Computed values

P₂O₂F₄ (P1, #1) by r²SCAN+D4 -> volume per atom 14.9 Å3/atom